Computed values

Pt<sub>2</sub>S<sub>2</sub>Te<sub>4</sub>Zr in No. 156, +0.75% biaxial strain in the (0001) plane by rVV10 (remark: without LO-TO splitting) → maximum zone-center phonon frequency (no LO-TO splitting) 272 cm^-1
Co<sub>3</sub>NiRh<sub>2</sub> in No. 12, +1% uniaxial strain along [001] by SevenNet-l3i5 (machine-learned potential) (remark: without LO-TO splitting) → maximum zone-center phonon frequency (no LO-TO splitting) 313 cm^-1
Li<sub>2</sub>Na<sub>2</sub>O<sub>4</sub>Sn in No. 12, +3% uniaxial strain along [100] by PBEsol (remark: without LO-TO splitting) → maximum zone-center phonon frequency (no LO-TO splitting) 583 cm^-1
BeCdSeTe in No. 25 by PBEsol (remark: without LO-TO splitting) → maximum zone-center phonon frequency (no LO-TO splitting) 463 cm^-1